Crystal  Space group  System  Method  Remark  Result
LaCoC  #14  (010) face, 9.3 Å film  LDA  -  density of electronic states g(E) within roughly 0.2 eV on either side of the Fermi level 0.519 states/eV per atom
MgNiSi  #129  (100) face, 9.6 Å film  r2SCAN+rVV10  -  density of electronic states g(E) within roughly 0.2 eV on either side of the Fermi level 0.549 states/eV per atom
VCo2Ga3  P4/mmm  (110) surface, 5.9 Å film  GGA-PBEsol  doubtful  density of electronic states g(E) within roughly 0.2 eV on either side of the Fermi level 0.842 states/eV per atom; spin polarization near the Fermi level -10.04 %; largest atomic spin magnetic moment 1.089 Bohr magnetons
Se3S  #1  -  r2SCAN+D3(BJ)  doubtful  directionally averaged hole effective mass (harmonic mean) 0.850 m₀
La4NiPt5Mn2Si8  Fmm2  -  SevenNet-l3i5 (machine-learned potential)  -  K_0 119 GPa
Ba2SrSb2  P-3m1  (10-11) surface, 12.3 Å film  HSE  -  calculated energy gap 1.26 eV
Rh4SiP  #166  Cl incorporated on the P sublattice (ClP), 1 in 4  r²SCAN  -  ΔE_sub 4.48 eV
Nb2NiAs  #11  (010) face, 7.2 Å film  GGA-PBEsol  -  calculated energy gap 0.00 eV
K5AuI4  #139  (110) face, 13.9 Å film  r²SCAN  -  E_vac − E_CBM 1.89 eV
Rb2OsCl4Br2  #139  (100) face, 10.7 Å film  r²SCAN  -  E_vac − E_CBM 5.41 eV
Cu2CdSiS3Se  #8  Cl incorporated on the S sublattice (ClS) (site 1 of 2), 1 in 12  r2SCAN+D3(BJ)-ATM+SOC  doubtful  ΔE_sub 1.73 eV
SrCuTaS4  P21/m  (010) surface, 8.3 Å film  r²SCAN  -  calculated min. direct gap 2.524 eV
Y5Ru2Au  #69  neutral Y antisite on the Ru site (YRu) (site 2 of 2), 32-atom cell  GGA-PBEsol  -  density of electronic states g(E) within roughly 0.4 eV on either side of the Fermi level 0.921 states/eV per atom
Sc3RuGa2Al3  P-62m  (10-10) surface, 22.9 Å film  HSEsol  -  work function Φ 3.69 eV
HfZrTi2S8  C2/m  -  HISS  -  calculated min. direct gap 1.543 eV; directionally averaged hole effective mass (harmonic mean) 0.334 m₀
V7Ge  Pm-3  -  r2SCAN+SOC  -  density of electronic states g(E) within roughly 0.4 eV on either side of the Fermi level 0.979 states/eV per atom
IrAl3  #194  Ga incorporated on the Ir sublattice (GaIr), 12.5% Ga  HSE  doubtful  density of electronic states g(E) within roughly 0.4 eV on either side of the Fermi level 0.224 states/eV per atom
RbPbAs  P63mc  neutral Pb vacancy, 24-atom cell, from the pure elements  LDA  doubtful: it includes the strain energy of another functional's geometry  formation energy E_f 2.39 eV
V2Pt3S3Se7  #8  two-dimensional (2D) nanosheet, 1 layer  r2SCAN+D3(BJ)  -  E_form -0.50 eV per atom
La3RhIn4  #229  -  SevenNet-l3i5 (machine-learned potential)  -  average volume per atom 27.9 Å³ per atom
Ca2MgSe3  #71  (100) face, 4.0 Å film  LDA  -  E_vac − E_VBM 5.09 eV
Cr4AgZnTe8  #216  -  HSE  -  density of electronic states g(E) within roughly 0.4 eV on either side of the Fermi level 0.221 states/eV per atom; spin polarization near the Fermi level 19.01 %; largest atomic spin magnetic moment 3.390 Bohr magnetons
LiNbO3-type LiUO3  -  (11-20) face, 5.4 Å film  r²SCAN  -  magnetic moment 0.20 Bohr magnetons per atom
Pb7S4Se3  #1  Te incorporated on the Se sublattice (TeSe) (site 2 of 3), 1 in 6  PET-OMat-S (machine-learned potential)  -  ΔE_sub 0.59 eV